[PET-OMat-S (machine-learned potential)] zinc-blende ZnO, (111) in-plane biaxial strain of -1.5%: energy relative to the unstrained structure = 3.959 meV per atom, mean in-plane stress σ∥ (positive = tensile) = -3.473 GPa
[DFT (r2SCAN)] InGaN2 in P3m1, at 8 GPa: V/N = 12.9 A^3/atom
[DFT (PBEsol)] AlGaNSb in Pmm2: lowest Γ-point phonon frequency excluding acoustic modes (imaginary reported as negative) = 99.10 1/cm
[HSEsol] ZrTi3O8 in Cm: calculated E_gap = 4.33 eV
[TPSS] ordered PtSi0.5Ge0.5 in Pmc21, uniaxially strained by -0.75% along [100]: density of states within about 0.2 eV of the Fermi energy = 0.243 states/eV per atom
[DFT (PBEsol)] alpha-MnTe in P63/mmc: net magnetization = 0.00 μB per atom
[DFT (PBE)] NiCaCl5 in C2/c: V/N = 22.2 A^3/atom
[CHGNet 0.3.0 (machine-learned potential)] NiCo3Si4 in R3, (0001) in-plane biaxial strain of -0.75%: V/N = 10.9 A^3/atom